First-principles data

Within PBEsol on r2SCAN+rVV10 geometries, a (110) superlattice of perovskite SrTiO3 and LaAlO3 (1 and 1 cation planes in turn, stress-free, space group Pmma, pseudocubic axes a ≤ b) (remark: not checked against measurements) is found to have a ⟨Z*aa⟩ of Sr of 2.71 e, an average Born effective charge of Sr along the b axis of 2.71 e, a mean cc component of the Born effective charge tensor of Sr of 2.54 e, a ⟨Z*aa⟩ of La of 4.21 e, an average Born effective charge of La along the b axis of 4.21 e and a mean cc component of the Born effective charge tensor of La of 4.36 e.

Within PBEsol on r2SCAN+rVV10 geometries, the 8-formula-unit SrTiO3 perovskite supercell with 6 Hf substituted for Ti (space group P21, single quasi-random configuration, relaxed stress-free cell, referred to pseudocubic axes a ≤ b ≤ c) (remark: not checked against measurements) is found to have a ⟨Z*aa⟩ of Sr of 2.54 e, an average Born effective charge of Sr along the b axis of 2.55 e, a mean cc component of the Born effective charge tensor of Sr of 2.48 e, a ⟨Z*aa⟩ of Hf of 5.94 e, an average Born effective charge of Hf along the b axis of 5.95 e and a mean cc component of the Born effective charge tensor of Hf of 5.74 e.

Within PBEsol on r2SCAN+rVV10 geometries, the Ruddlesden-Popper phase Sr3Ti2O7 ((001) film clamped to the lattice of SrVO3, space group Ccce, the ideal Ruddlesden-Popper cell's axes a ≤ b) (remark: not checked against measurements) is found to have a ⟨Z*aa⟩ of Sr of 2.45 e, an average Born effective charge of Sr along the b axis of 2.45 e, a mean cc component of the Born effective charge tensor of Sr of 2.67 e, a ⟨Z*aa⟩ of Ti of 7.28 e, an average Born effective charge of Ti along the b axis of 7.28 e and a mean cc component of the Born effective charge tensor of Ti of 5.60 e.

Within PBEsol on r2SCAN+rVV10 geometries, the 4-formula-unit SrTiO3 perovskite supercell with 1 Hf substituted for Ti ((001)-oriented film fully strained on SrRuO3, P4 symmetry, pseudocubic axes a ≤ b) (remark: not checked against measurements; functionals give different space groups; for one orientation of the dopants) is found to have a ⟨Z*aa⟩ of Sr of 2.49 e, an average Born effective charge of Sr along the b axis of 2.49 e, a mean cc component of the Born effective charge tensor of Sr of 2.63 e, a ⟨Z*aa⟩ of Hf of 6.39 e, an average Born effective charge of Hf along the b axis of 6.39 e and a mean cc component of the Born effective charge tensor of Hf of 6.46 e.

Within PBEsol on r2SCAN+rVV10 geometries, perovskite SrTiO3 with 1 Al_Ti and 1 Ta_Ti substitutions in 4 formula units (lowest-energy configuration found, zero stress, space group P4/m, pseudocubic axes with a ≤ b ≤ c) (remark: not checked against measurements) is found to have a ⟨Z*aa⟩ of Sr of 2.53 e, an average Born effective charge of Sr along the b axis of 2.53 e, a mean cc component of the Born effective charge tensor of Sr of 2.63 e, a ⟨Z*aa⟩ of Ta of 8.04 e, an average Born effective charge of Ta along the b axis of 8.04 e and a mean cc component of the Born effective charge tensor of Ta of 6.15 e.

Within PBEsol on r2SCAN+rVV10 geometries, SrZrO3 with the perovskite structure (P21/c phase, (111) film, biaxial strain of -2%, a ≤ b ≤ c in pseudocubic notation) (remark: not checked against measurements) is found to have a ⟨Z*aa⟩ of Sr of 2.45 e, an average Born effective charge of Sr along the b axis of 2.51 e, a mean cc component of the Born effective charge tensor of Sr of 2.51 e, a ⟨Z*aa⟩ of Zr of 5.97 e, an average Born effective charge of Zr along the b axis of 5.93 e and a mean cc component of the Born effective charge tensor of Zr of 5.93 e.

Within PBEsol on r2SCAN+rVV10 geometries, SrTiO3 with the perovskite structure ((111) film clamped to the lattice of BaSnO3, space group Cc, pseudocubic axes a ≤ b ≤ c) (remark: not checked against measurements) is found to have a ⟨Z*aa⟩ of Sr of 2.55 e, an average Born effective charge of Sr along the b axis of 2.57 e, a mean cc component of the Born effective charge tensor of Sr of 2.57 e, a ⟨Z*aa⟩ of Ti of 5.60 e, an average Born effective charge of Ti along the b axis of 5.72 e and a mean cc component of the Born effective charge tensor of Ti of 5.73 e.

the Ruddlesden-Popper phase Sr3Zr2O7 ((001) film at -2% biaxial strain, space group Cmc21, the ideal Ruddlesden-Popper cell's axes a ≤ b) was studied in PBEsol on r2SCAN+rVV10 geometries (remark: not checked against measurements), where its ⟨Z*aa⟩ of Sr equals 2.40 e, its average Born effective charge of Sr along the b axis equals 2.40 e, its mean cc component of the Born effective charge tensor of Sr equals 2.68 e, its ⟨Z*aa⟩ of Zr equals 5.92 e, its average Born effective charge of Zr along the b axis equals 5.92 e and its mean cc component of the Born effective charge tensor of Zr equals 5.23 e.

Within PBEsol on r2SCAN+rVV10 geometries, the 8-formula-unit SrTiO3 perovskite supercell with 2 Sn substituted for Ti (one quasi-random cell, stress-free, space group Cmc21, pseudocubic axes a ≤ b ≤ c) (remark: not checked against measurements; its symmetry isn't settled) is found to have a ⟨Z*aa⟩ of Sr of 2.52 e, an average Born effective charge of Sr along the b axis of 2.55 e, a mean cc component of the Born effective charge tensor of Sr of 2.55 e, a ⟨Z*aa⟩ of Sn of 4.25 e, an average Born effective charge of Sn along the b axis of 5.12 e and a mean cc component of the Born effective charge tensor of Sn of 5.12 e.

Within PBEsol on r2SCAN+rVV10 geometries, Ruddlesden-Popper Sr3Ti2O7 with 2 La for Sr and 2 Na for Sr in 2 formula units (lowest arrangement found, stress-free, space group Cc, the ideal Ruddlesden-Popper cell's axes a ≤ b) (remark: not checked against measurements) is found to have a ⟨Z*aa⟩ of Sr of 2.37 e, an average Born effective charge of Sr along the b axis of 2.37 e, a mean cc component of the Born effective charge tensor of Sr of 3.22 e, a ⟨Z*aa⟩ of Ti of 6.35 e, an average Born effective charge of Ti along the b axis of 6.35 e and a mean cc component of the Born effective charge tensor of Ti of 4.80 e.

a (111) SrTiO3/BaTiO3 perovskite SL (2 and 2 cation planes in turn, stress-free, space group Cm, pseudocubic axes a ≤ b ≤ c) was studied in PBEsol on r2SCAN+rVV10 geometries (remark: not checked against measurements), where its ⟨Z*aa⟩ of Sr equals 2.59 e, its average Born effective charge of Sr along the b axis equals 2.59 e, its mean cc component of the Born effective charge tensor of Sr equals 2.60 e, its ⟨Z*aa⟩ of Ba equals 2.76 e, its average Born effective charge of Ba along the b axis equals 2.76 e and its mean cc component of the Born effective charge tensor of Ba equals 2.77 e.

Ruddlesden-Popper Sr3Ti2O7 ((001) film at +2% biaxial strain, space group Fmm2, the ideal Ruddlesden-Popper cell's axes a ≤ b) was studied in PBEsol on r2SCAN+rVV10 geometries (remark: not checked against measurements; functionals give different space groups), where its ⟨Z*aa⟩ of Sr equals 2.44 e, its average Born effective charge of Sr along the b axis equals 2.44 e, its mean cc component of the Born effective charge tensor of Sr equals 2.69 e, its ⟨Z*aa⟩ of Ti equals 6.50 e, its average Born effective charge of Ti along the b axis equals 6.50 e and its mean cc component of the Born effective charge tensor of Ti equals 5.93 e.

a (110) SrTiO3/LaScO3 perovskite SL (alternating 1 and 1 cation layers, zero stress, space group P21, pseudocubic axes with a ≤ b) was studied in PBEsol on r2SCAN+rVV10 geometries (remark: not checked against measurements), where its ⟨Z*aa⟩ of Sr equals 2.77 e, its average Born effective charge of Sr along the b axis equals 2.56 e, its mean cc component of the Born effective charge tensor of Sr equals 2.42 e, its ⟨Z*aa⟩ of La equals 4.03 e, its average Born effective charge of La along the b axis equals 4.31 e and its mean cc component of the Born effective charge tensor of La equals 4.19 e.

Ruddlesden-Popper Sr2TiO4 with 1 Zr for Ti in 4 formula units (stress-free, space group P4/m, the ideal Ruddlesden-Popper cell's axes a ≤ b) was studied in PBEsol on r2SCAN+rVV10 geometries (remark: not checked against measurements), where its ⟨Z*aa⟩ of Sr equals 2.37 e, its average Born effective charge of Sr along the b axis equals 2.37 e, its mean cc component of the Born effective charge tensor of Sr equals 2.74 e, its ⟨Z*aa⟩ of Zr equals 6.43 e, its average Born effective charge of Zr along the b axis equals 6.43 e and its mean cc component of the Born effective charge tensor of Zr equals 4.94 e.

(La, Al) co-substituted perovskite SrTiO3 (1 La on Sr sites and 1 Al on Ti sites per 4 formula units) (lowest-energy ordering found, film strained -3% biaxially in the (001) plane, symmetry P2, pseudocubic axes chosen so that a ≤ b) was studied in PBEsol on r2SCAN+rVV10 geometries (remark: not checked against measurements; for one orientation of the dopants), where its ⟨Z*aa⟩ of Sr equals 2.57 e, its average Born effective charge of Sr along the b axis equals 2.49 e, its mean cc component of the Born effective charge tensor of Sr equals 2.68 e, its ⟨Z*aa⟩ of La equals 4.09 e, its average Born effective charge of La along the b axis equals 4.39 e and its mean cc component of the Born effective charge tensor of La equals 4.41 e.

the 8-formula-unit SrTiO3 perovskite supercell with 2 Hf substituted for Ti (1 SQS, stress = 0, SG Cc, pseudocubic a ≤ b ≤ c) was studied in PBEsol on r2SCAN+rVV10 geometries (remark: not checked against measurements; functionals give different space groups), where its ⟨Z*aa⟩ of Sr equals 2.55 e, its average Born effective charge of Sr along the b axis equals 2.55 e, its mean cc component of the Born effective charge tensor of Sr equals 2.52 e, its ⟨Z*aa⟩ of Hf equals 6.53 e, its average Born effective charge of Hf along the b axis equals 6.53 e and its mean cc component of the Born effective charge tensor of Hf equals 5.80 e.

perovskite SrTiO3 with 1 Na for Sr and 1 F for O in 8 formula units (lowest arrangement found, stress-free, space group Cm, pseudocubic axes a ≤ b ≤ c) was studied in PBEsol on r2SCAN+rVV10 geometries (remark: not checked against measurements), where its ⟨Z*aa⟩ of Sr equals 2.52 e, its average Born effective charge of Sr along the b axis equals 2.52 e, its mean cc component of the Born effective charge tensor of Sr equals 2.54 e, its ⟨Z*aa⟩ of Na equals 1.16 e, its average Born effective charge of Na along the b axis equals 1.16 e and its mean cc component of the Born effective charge tensor of Na equals 1.19 e.

a (110) SrTiO3/BaZrO3 perovskite SL (alternating 2 and 2 cation layers, zero stress, space group P2, pseudocubic axes with a ≤ b) was studied in PBEsol on r2SCAN+rVV10 geometries (remark: not checked against measurements; its symmetry isn't settled), where its ⟨Z*aa⟩ of Sr equals 2.53 e, its average Born effective charge of Sr along the b axis equals 2.55 e, its mean cc component of the Born effective charge tensor of Sr equals 2.60 e, its ⟨Z*aa⟩ of Ba equals 2.72 e, its average Born effective charge of Ba along the b axis equals 2.75 e and its mean cc component of the Born effective charge tensor of Ba equals 2.81 e.

Within PBEsol on r2SCAN+rVV10 geometries, perovskite SrTiO3 with 4 Ca for Sr in 8 formula units (one quasi-random cell, (001) film at 0% biaxial strain, space group Pm, pseudocubic axes a ≤ b) (remark: not checked against measurements; for one orientation of the dopants) is found to have a ⟨Z*aa⟩ of Sr of 2.64 e, an average Born effective charge of Sr along the b axis of 2.55 e, a mean cc component of the Born effective charge tensor of Sr of 2.48 e, a ⟨Z*aa⟩ of Ca of 2.46 e, an average Born effective charge of Ca along the b axis of 2.54 e and a mean cc component of the Born effective charge tensor of Ca of 2.59 e.

Y-substituted perovskite SrTiO3 (1 Y_Ti + 1 H_i per 4 f.u.) (lowest-energy config. found, stress = 0, SG P1, pseudocubic a ≤ b ≤ c) was studied in PBEsol on r2SCAN+rVV10 geometries (remark: not checked against measurements), where its ⟨Z*aa⟩ of Sr equals 2.43 e, its average Born effective charge of Sr along the b axis equals 2.54 e, its mean cc component of the Born effective charge tensor of Sr equals 2.59 e, its ⟨Z*aa⟩ of Ti equals 6.54 e, its average Born effective charge of Ti along the b axis equals 5.75 e and its mean cc component of the Born effective charge tensor of Ti equals 5.23 e.

Within PBEsol on r2SCAN+rVV10 geometries, Ruddlesden-Popper Sr4Ti3O10 with 2 Al for Ti and 1 O vacancy in 2 formula units (lowest arrangement found, stress-free, space group Amm2, the ideal Ruddlesden-Popper cell's axes a ≤ b) (remark: not checked against measurements) is found to have a ⟨Z*aa⟩ of Sr of 2.41 e, an average Born effective charge of Sr along the b axis of 2.41 e, a mean cc component of the Born effective charge tensor of Sr of 2.70 e, a ⟨Z*aa⟩ of Ti of 6.28 e, an average Born effective charge of Ti along the b axis of 6.28 e and a mean cc component of the Born effective charge tensor of Ti of 5.92 e.

perovskite SrTiO3 with 1 Zn_Ti and 2 Nb_Ti substitutions in 8 formula units (lowest-energy config. found, stress = 0, SG P1, pseudocubic a ≤ b ≤ c) was studied in PBEsol on r2SCAN+rVV10 geometries (remark: not checked against measurements; functionals give different space groups), where its ⟨Z*aa⟩ of Sr equals 2.53 e, its average Born effective charge of Sr along the b axis equals 2.53 e, its mean cc component of the Born effective charge tensor of Sr equals 2.63 e, its ⟨Z*aa⟩ of Zn equals 2.91 e, its average Born effective charge of Zn along the b axis equals 2.91 e and its mean cc component of the Born effective charge tensor of Zn equals 3.00 e.

the 8-formula-unit SrTiO3 perovskite supercell with 4 Ba substituted for Sr (one quasi-random cell, (001) film at -3% biaxial strain, space group P42mc, pseudocubic axes a ≤ b) was studied in PBEsol on r2SCAN+rVV10 geometries (remark: not checked against measurements; for one orientation of the dopants), where its ⟨Z*aa⟩ of Sr equals 2.58 e, its average Born effective charge of Sr along the b axis equals 2.58 e, its mean cc component of the Born effective charge tensor of Sr equals 2.66 e, its ⟨Z*aa⟩ of Ba equals 2.71 e, its average Born effective charge of Ba along the b axis equals 2.71 e and its mean cc component of the Born effective charge tensor of Ba equals 2.95 e.

(La, Ga) co-substituted perovskite SrTiO3 (1 La on Sr sites and 1 Ga on Ti sites per 8 formula units) (space group P1, single quasi-random configuration, relaxed stress-free cell, referred to pseudocubic axes a ≤ b ≤ c) was studied in PBEsol on r2SCAN+rVV10 geometries (remark: not checked against measurements; its symmetry isn't settled), where its ⟨Z*aa⟩ of Sr equals 2.55 e, its average Born effective charge of Sr along the b axis equals 2.57 e, its mean cc component of the Born effective charge tensor of Sr equals 2.58 e, its ⟨Z*aa⟩ of La equals 4.06 e, its average Born effective charge of La along the b axis equals 4.22 e and its mean cc component of the Born effective charge tensor of La equals 4.27 e.